Calculated properties

When W₂MoSi (space group Ama2) (in the V₂MoSi lattice) is calculated with r²SCAN, the e-ph coupling constant is 0.358 and the electron mean free path at 300 K is 10.61 nm.
We ran PBEsol on CaYCd₂ (space group Fm3̄m) and found that its e-ph coupling constant is 0.374 and its electron mean free path at 300 K is 6.717 nm.